Simulation summary

Within RPBE//rev-vdW-DF2, the reaction Ru(MeCp)2* + H* → Ru(MeCp)* + MeCpH* on Ru(0001) (MeCpH: 1-methylcyclopentadiene) (remark: this method puts whole depositions too far uphill) is found to have a ΔrE for separately adsorbed species of -1.04 eV. Within HSE06 ΔSCF on r²SCAN geometries, an In atom (neighbours O at 2.09, 2.11, 2.19 and 2.24 Å; H at 1.85 Å; nearest metal In at 3.25 Å; 1.85 Å from the defect) at an O vacancy holding one H (charge +1; as H on metal; the missing O was bonded to 4 In; nearest metals In at 2.2 Å, In at 2.2 Å, In at 2.5 Å, In at 3.1 Å and Zn at 3.4 Å) in non-crystalline In–Ga–Zn oxide with [In]:[Ga]:[Zn] = 10:1:1 (remark: not checked against measurements; a learned potential made the glass; without the cell's charged background, about 0.2 eV higher per unit of positive charge) is found to have an In 3d XPS binding energy shift vs. the mean over In atoms in the defect-free film of 0.22 eV. Within HSE06 on r²SCAN geometries, a Zn atom (bonded to 4 O; 3.56 Å from the defect) at an O vacancy (charge 0; the missing O was bonded to 1 Ga and 3 Zn; nearest metals Ga at 1.4 Å, Zn at 1.7 Å, Zn at 2.0 Å, Zn at 2.2 Å and In at 2.9 Å) in amorphous In-Ga-Zn oxide (In:Ga:Zn = 1:1:2) (remark: such values missed their lab check; a learned potential made the glass) is found to have a nuclear quadrupole coupling constant C_Q of ⁶⁷Zn of 11.9 MHz. Within r²SCAN+rVV10, the etch step *NH + HBr(g) → Br (on 1 Ga) + *NH-H (HBr splitting its H-Br bond) on GaN(10-10) with all outermost Ga and N atoms singly capped by F and H respectively (in-plane cell area of 0.99 nm²) (remark: charges from the smooth valence density) is found to have a q_Bader(TS) summed over the atoms from the gas of -0.07 e and a Σq_Bader (gas-derived atoms, products adsorbed) of -0.02 e. Within r2SCAN, cleavage through a sheet of Sb on Cu sites in the (100) plane of Cu (Fm-3m) (3.92 Sb per nm² or 1 per 4 primitive cells of the plane, neutral cell, cut between atomic planes 1.79 Å apart, with Sb on the relaxed surface after cleaving) is found to have a work function (of the face with Sb) of 4.45 eV. A surface Ga atom (bonded to 3 O, and to Cl of the adsorbate; 0.1 Å below the adsorbate-free surface's top heavy atom; one of 2 alike) beside the adsorbed product of the step MoO2Cl2 → MoO2Cl* + Cl* on pristine β-Ga2O3(010) (adsorption density 0.73 nm⁻²) was studied in r²SCAN ΔSCF on r²SCAN+rVV10 geometries (remark: its lab check passed, but had no case like this; the surface is metastable, as it has a lower form; its calibration, in a metal, may not carry over; the product may have lower forms), where its gallium 2p3/2 ionisation energy referred to the adsorbate-free surface's vacuum level after calibration against a single measured line equals 1123.77 eV. gaseous CoBr2 (name: cobalt dibromide) was studied in ωB97M-V//ωB97X-D3(BJ) (remark: not checked against measurements; a ground state's spin is unsure), where its adiabatic ionisation energy equals 10.45 eV. An In atom (neighbours O at 2.09, 2.14, 2.20, 2.28 and 2.31 Å; H at 1.83 Å; nearest metal Zn at 3.00 Å; 1.83 Å from the defect) at an O vacancy holding one H (charge -1; as H on metal; the missing O was bonded to 3 In and 1 Zn; nearest metals Zn at 1.7 Å, In at 2.0 Å, In at 2.3 Å, In at 2.3 Å and Zn at 3.0 Å) in amorphous InGaZnO4 was studied in LAK on r²SCAN geometries (remark: such values missed their lab check, which had only other elements; a learned potential made the glass; it may ionize in a larger cell; metals trap two of the electrons, and in HSE06 such forms are almost never as stable as charge +1), where its ¹¹⁵In NMR quadrupolar coupling parameter C_Q equals 281 MHz and its quadrupolar asymmetry parameter ηQ equals 0.38. gaseous TeHMe (name: hydrido(methyl)tellurium) was studied in PBE0-D3(BJ)//ωB97X-D3(BJ) (remark: not checked against measurements; the ion is at best metastable), where its adiabatic electron affinity (AEA) with the anion as a loose complex of fragments equals -0.10 eV and its VDE (fragmented anion, loosely held together) equals 2.08 eV. a single Br atom on free-standing nanoporous graphene (one hexagon of six C atoms removed, 6 pore-edge atoms substituted by N) was studied in HSE06-D3(BJ) on r²SCAN+rVV10 geometries (remark: barely checked against measurements), where its atomic binding energy at the strongest binding site (free-atom reference, exothermic positive) equals 0.43 eV and its energy relative to ½ Br2 (at its deepest site) equals 0.72 eV. Within HSE06 ΔSCF, an In atom (bonded to 4 O at 2.07 to 2.42 Å and 1 N at 2.10 Å; bonded to the added N; 2.3 Å into the amorphous In2O3 from the interface) at an O vacancy with added NH (charge 0; 1.0 Å into the amorphous In2O3 from the interface) in a stack of a-HfO2 on a-In2O3 (remark: atoms' shifts narrowly missed their lab check; one small model of the interface) is found to have a core-level shift (CLS) of In 3d from its mean binding energy inside the pristine (defect-free) amorphous In2O3 of -0.36 eV. Within r²SCAN+rVV10, a C atom (bonded to 2 H, O and C) of intact adsorbed EtOH on bare monoclinic HfO2(001) (coverage 0.95 per nm²) (remark: the surface is metastable, as it has a lower form; at best metastable, as a reacted form is lower) is found to have a length of the C–H bond of 1.09 angstrom, a length of the C–O bond of 1.47 angstrom, a r(C-C) of 1.51 angstrom and a height along the surface normal, measured from the adsorbate-free slab's topmost heavy atom of 2.0 angstrom. Within LDA on r²SCAN+rVV10 geometries, a slab model of the orthorhombic Pca21 ZrO2 (011) surface (free-standing, 8 cation layers) (polar c axis, +3% in-plane biaxial strain, unpassivated, face labels refer to the polarization before relaxation) (remark: not checked against measurements) is found to have an E_bulk(parent crystal, same strain) − E_bulk(monoclinic P21/c, unstrained) of 145.2 meV per cation. Within PBEsol on r²SCAN geometries, an additional Bi atom in organosilicate glass (SiCOH) with a 25% fraction of CH2 bridging groups (q = +2, midgap Fermi level, mean over the most stable site in each supercell) (remark: not checked against measurements; the glass is a bond-switching model) is found to have a solution energy referenced to bulk Bi of 5.24 eV and a solution energy relative to an isolated Bi atom of 2.34 eV. An O atom (bonded to 3 In; 3.32 Å from the defect) at an O vacancy holding one H (charge -1; as H on metal; the missing O was bonded to 3 In; nearest metals In at 1.4 Å, In at 1.9 Å, In at 2.3 Å, In at 3.1 Å and In at 3.8 Å) in amorphous In2O3 was studied in r2SCAN (remark: not checked against measurements; a learned potential made the glass; metals trap two of the electrons, and in HSE06 such forms are almost never as stable as charge +1; without the cell's charged background, about 0.2 eV higher per unit of positive charge; with the core hole its sign may differ), where its O 1s BE shift (initial state only) vs. mean O BE of the defect-free film equals -0.27 eV and its initial-state contribution to the O 1s binding energy shift, referenced to the same atom with no defect present equals -0.04 eV. Within r²SCAN on r²SCAN+rVV10 geometries, intact adsorbed Co(CO)3(NO) on bare RuAl(110) (coverage 1.00 per nm²) (remark: at best metastable, as a reacted form is lower) is found to have a post-adsorption work function φ of 5.52 eV. A sulfur-on-selenium substitution in As1 Ge1 Se1 (Pnna) was studied in HSE06 (remark: a further charge may be stable), where its only thermodynamically stable charge state equals 0.00 e. Within PBEsol + non-self-consistent spin-orbit coupling on rescaled r²SCAN geometries, a freestanding 0.57-nm-diameter nanowire oriented along the [100] direction of gold (Fm-3m) (6 atoms per unit cell, T = 300 K, transport along the wire axis) (remark: not checked against measurements; partly reconstructed from the ideal cut) is found to have a conductance in the ballistic limit of 3.01 G₀, a specific ballistic conductance Gb/A of 0.933 ×10¹⁵ S/m², an area-normalized ballistic conductance relative to bulk of 1.06 and a conductivity ratio σ/σ_bulk assuming equal, constant relaxation times of 1.04. A pair made of an oxygen antisite on the nitrogen site and a vacancy on the nitrogen sublattice in sinoite (disilicon dinitride oxide) (charge -1, spin 1/2, about C1 symmetry, nucleus: N with 3 Si at 1.71 to 1.80 Å, 3.77 Å from the atom with the most spin) was studied in r²SCAN on HSE06 geometries (remark: in a test radical the isotropic part was over 25% off the all-electron value), where its a_iso(¹⁴N) equals 32.5 MHz and its axial part b of the ¹⁴N hyperfine interaction (A∥ = a_iso + 2b) equals 1.97 MHz. Within ωB97M-V//ωB97X-D3(BJ), the gas-phase DEA pathway of AlCl2(AsH3) with AlCl2⁻ as the ionic fragment and AsH3 as the neutral fragment (remark: not checked against measurements) is found to have a thermochemical onset at 0 K of -2.08 eV. Within r²SCAN ΔSCF on r²SCAN+rVV10 geometries, a surface Al atom (bonded to 5 O; 1.4 Å below the adsorbate-free surface's top heavy atom) beside intact adsorbed MoF6 on α-Al2O3 (0001) (hydroxylated, bridging OH: 15.3 nm⁻²) (adsorption density 0.73 nm⁻²) (remark: its lab check passed, but had no case like this; a bond of the surface opens) is found to have a XPS chemical shift of Al 2p3/2 from the substrate component of 0.47 eV, a ΔBE_initial(Al 2p3/2) vs. substrate peak of 0.29 eV and a final-state contribution to the Al 2p3/2 core-level shift relative to the substrate peak of 0.18 eV. Within transition-state theory on RPBE//r²SCAN+rVV10, the etch step (*Si)2SiF2 → the surface without it + SiF2(g) (SiF2 leaving; once the site has reacted with 1 F2) on Si(111), with one F on each top Si atom (1.15 nm² cell) (remark: r2SCAN+rVV10 missed its lab check on barriers; a lower path may exist; an adsorbed atom starts beneath the surface; the products lie above the transition state) is found to have a log10 of the rate constant for crossing the barrier (in s⁻¹) at 25 °C of -14.4, a log10 of the rate constant for crossing the barrier (in s⁻¹) at 250 °C of -1.6 and a log10 of the rate constant for crossing the barrier (in s⁻¹) at 600 °C of 5.3. gaseous CoHCl (name: chlorohydridocobalt) was studied in ωB97M-V without VV10//ωB97X-D3(BJ) (remark: not checked against measurements), where its electronic contribution to the mean static polarizability equals 6.50 Å³. the gas-phase dissociation WOCl4(C2H4) → WOCl3(C2H4) + Cl was studied in PBE0-D3(BJ)//ωB97X-D3(BJ) (remark: not checked against measurements), where its bond dissociation energy at 0 K equals 2.70 eV. wurtzite GaN with B on 20.8% of the cation sites (stress-free, one quasi-random Ga38B10N48 cell, single domain) was studied in r²SCAN+rVV10 (remark: functionals disagree widely), where its electronic (clamped-ion) part of the piezoelectric coefficient e33 equals -0.88 C/m2 and its internal-strain term of e33 equals 0.96 C/m2. the gas-phase dissociative ionization e⁻ + (SiH2O)3 → H5O3Si3 (SMILES O1[SiH]O[SiH2]O[SiH2]1) + H⁺ + 2 e⁻ (parent molecule: cyclotrisiloxane) was studied in r²SCAN-D4//ωB97X-D3(BJ) (remark: not checked against measurements), where its thermochemical onset at 0 K equals 17.42 eV. oxygen vacancy with incorporated chlorine near the interface between amorphous Al2O3 and the amorphous InGaZnO4 beneath it (within non-crystalline Al2O3, 0.4 Å from interface no. 2) was studied in HSE06 (remark: one site in one model; shallow levels aren't counted), where its stable charge state across the a-InGaZnO4 band gap equals 1 e. gaseous Ru(PhEt) (name: (ethylbenzene)ruthenium) was studied in B2GP-PLYP-D3(BJ)//ωB97X-D3(BJ) (remark: the singlet is spin-contaminated, so the true gap is probably about twice this), where its singlet–triplet electronic energy gap (ES − ET) equals 0.32 eV. Within r²SCAN + T-matrix and Boltzmann transport, a lithium-on-silicon substitution in β-trisilicon tetranitride (-3 charge state, 1 × 10²⁰ defects per cm³, excluding scattering by free carriers, isotropic average) (remark: this method missed its lab check on dopants that give free carriers; the defect's scattering is probably a little low; this method makes the pure crystal's conductivity far too high) is found to have a phonon thermal conductivity at 300 K with defect-induced force-constant changes but no mass difference of 90.6 W m-1 K-1. An O atom (of a hydroxyl; neighbours Ga at 1.89 Å (which has 4 O), Zn at 2.06 Å (4 O); H at 0.965 Å; 0.97 Å from the defect) at interstitial H (charge +1; as a hydroxyl; nearest metals Ga at 2.4 Å, Zn at 2.6 Å, Zn at 2.7 Å, Zn at 2.8 Å and Ga at 3.2 Å) in amorphous In-Ga-Zn oxide (In:Ga:Zn = 1:3:6) was studied in HSE06 on r²SCAN geometries (remark: such values missed their lab check; a learned potential made the glass), where its oxygen-17 quadrupolar coupling C_Q equals -7.13 MHz and its quadrupolar asymmetry parameter ηQ equals 0.81. Within r²SCAN-D4/SMD//B3LYP-D4, the aqueous oxidation of the Ge-Ge bond of Ge(SiH3)2(OH)-GeH3 (a cluster model of SiGe) by H2O2 (3 further explicit waters, etchant at 1 mol/L, one-step oxidation) (remark: this method missed its lab check) is found to have a free energy of the pre-reaction complex with respect to the isolated reactants at 25 °C of 15.2 kJ mol⁻¹, a Gibbs energy of the transition state relative to the separated reactants (2 Ge-O bonds form, Ge-Ge breaks, O-O breaks and 2 H transfers, 25 °C) of 92.2 kJ/mol and a relative Gibbs energy of the post-reaction complex (25 °C, separated reactants as zero) of -345.0 kJ mol⁻¹. an isolated pair of neutral Nb and Xe atoms (lowest electronic state found, classical scattering by the repulsive part of the potential, Nb striking Xe at rest, by laboratory energy) was studied in scalar-relativistic r²SCAN (remark: not checked against measurements), where its nuclear contribution to the stopping cross section at 171 eV equals 488 eV Å², its nuclear contribution to the stopping cross section at 512 eV equals 901 eV Å², its nuclear contribution to the stopping cross section at 1708 eV equals 1610 eV Å² and its nuclear contribution to the stopping cross section at 5123 eV equals 2590 eV Å².